Task: estimate the r²SCAN+U result for rhombohedral MnReCl6 (R-3, rhombohedral).
Answer: volume 22.7 Å³ per atom

Q: What does r²SCAN+rVV10 give for orthorhombic AgSrBiTe3 (Cmcm, orthorhombic)?
A: The volume is 31.1 Å³ per atom.

Q: What does r2SCAN meta-GGA give for rhombohedral LiErS2 (R-3m, rhombohedral) (remark: 4f moments left out)?
A: The net moment is 0.00 μB per atom.

Q: What does DFT (PBE) give for tetragonal Y2MgCu2 (P4/mbm, tetragonal)?
A: The net moment is 0.00 μB per atom.

Q: What does r²SCANh give for orthorhombic ZnSnAsP (I212121, orthorhombic)?
A: The volume is 23.8 Å³ per atom.

Q: What does DFT (PBEsol) give for hexagonal TbAuSn (P63mc, hexagonal) (compare: structure) (remark: 4f levels left out)?
A: The volume in PBEsol is 22.86 Å³ per atom and the formation energy in PBEsol is -0.886 eV per atom.

Q: What does r2SCAN meta-GGA give for Sc3Zr15In2 (Pm)?
A: The largest atomic moment is 0.38 μB, the magnetisation is 0.03 T, the size of the spin polarisation at Fermi level is 9 % and the lead of parallel spins over the best other order is 2 meV per magnetic atom.

Q: What does DFT (PBE) give for rhombohedral Ti3B4C (R-3m, rhombohedral)?
A: The net moment is 0.00 μB per atom.

Task: estimate the r2SCAN meta-GGA result for FeCoB (Ima2).
Answer: net moment 1.24 μB per atom

Q: What does r2SCAN meta-GGA give for orthorhombic Ac3NS3 (Pmmn, orthorhombic)?
A: The calculated band gap is 1.83 eV.

Q: What does r²SCAN+U give for Tl2AgNiF5 (P4/mmm)?
A: The density is 7.59 g/cm³ and the energy above competing phases is 35 meV/atom.

Q: What does r2SCAN meta-GGA give for Mn2Mo3O8 (P63mc) (remark: the magnetic order is undecided)?
A: The net moment is 0.00 μB per atom.

Q: What does r²SCAN+rVV10 give for CsAgCd2I6 (P21)?
A: The bulk modulus is 11 GPa.

Q: What does r²SCAN+D4 give for tetragonal PtCOCl2 (P-4, tetragonal)?
A: The lattice energy is 128.1 kJ/mol.

Task: estimate the HSEsol result for rhombohedral AgBr2 (R-3m, rhombohedral).
Answer: calculated band gap 2.08 eV

Task: estimate the r²SCAN+U result for tetragonal CrVWO6 (P42nm, tetragonal).
Answer: largest altermagnetic splitting 0.32 eV, mean altermagnetic splitting 0.080 eV and lead of the best altermagnetic order over the best other 5.9 meV per magnetic atom